With DFT-PBEsol, we obtain for tetragonal ordered Sc$_{0.75}$In$_{0.25}$N (#139) (under 3 GPa pressure) an average volume per atom of 11.3 Å³/atom.
Calculations on rhombohedral Sc$_4$Au$_3$In (#166) (under 1.5 GPa pressure) with DFT-r2SCAN yield a unit-cell edge length a of 4.818 Å, a c-axis lattice parameter of 23.64 Å, a mass per unit volume of 9.284 g cm⁻³, a mean nearest-neighbour (NN) spacing of 2.872 Å, a minimum distance from In to its nearest neighbors of 3.001 Å and a longest In–X distance (X = first-shell neighbor) of 3.287 Å.
Calculations on Pt5Zn (C2/m) with DFT-HSE06 yield an average volume per atom of 14.9 Å³/atom.
With r²SCAN+rVV10, we obtain for Mn2SiSe4 (Cmmm) a total magnetic moment per atom of 0.00 Bohr magnetons per atom.
With r²SCAN+SOC, we obtain for AuSn (I4/mmm) a mean density of states in a window of roughly ±0.4 eV centred on E$_F$ of 0.446 states/eV per atom.
With DFT-r2SCAN, we obtain for BaSrCu2 (P4/mmm) a mean density of states in a window of roughly ±0.2 eV centred on E$_F$ of 0.778 states/eV per atom, a Fermi velocity averaged over the Fermi surface of 4.596 10⁵ m/s, a direction-averaged ω$_p$ of 4.529 eV, an ab-plane unscreened plasma frequency of 4.567 eV, a bare c-axis plasma frequency ω$_p$,c of 4.453 eV and an orientationally averaged ρλ figure of merit of 13.31 10⁻¹⁶ Ω m².
Calculations on tetragonal VPdNi$_2$Ge$_2$ (#99) with DFT-r2SCAN yield a mass per unit volume of 8.740 g cm⁻³, a mean nearest-neighbour (NN) spacing of 2.414 Å, a unit-cell edge length a of 3.588 Å, a c-axis lattice parameter of 6.199 Å and an average nearest-neighbor distance at the 9-coordinate V site of 2.653 Å.
Calculations on trigonal Ti$_2$WAl$_3$ (#164) with DFT-PBEsol yield an elastic tensor component C$_{33}$ of 339.7 GPa, an elastic tensor component C$_{44}$ of 54.54 GPa, a direction-averaged ω$_p$ of 3.207 eV, an ab-plane unscreened plasma frequency of 2.418 eV, a bare c-axis plasma frequency ω$_p$,c of 4.378 eV and an orientationally averaged ρλ figure of merit of 21.86 10⁻¹⁶ Ω m².